Computed values

amorphous In-Ga-Zn-O (In:Ga:Zn = 10:1:1), O atom (bonded to 3 In; 2.87 Å from the defect) at interstitial H (charge +1; as a hydroxyl; nearest metals In at 2.7 Å, In at 2.7 Å, In at 2.8 Å, In at 2.8 Å and In at 2.9 Å) | LAK on r²SCAN geometries (remark: such values missed their lab check; a learned potential made the glass) | quadrupole coupling C_Q of ¹⁷O: 4.78 MHz
InGaZnO₄ with an amorphous structure, O atom (bonded to 1 In and 2 Ga; 2.69 Å from the defect) at an O vacancy holding two H (charge +2; as one H on metal and a hydroxyl; the missing O was bonded to 3 In and 1 Zn; nearest metals Zn at 1.7 Å, In at 2.2 Å, In at 2.3 Å, In at 2.5 Å and Zn at 3.0 Å) | HSE06 on r²SCAN geometries (remark: such values missed their lab check; a learned potential made the glass) | quadrupole coupling C_Q of ¹⁷O: -5.01 MHz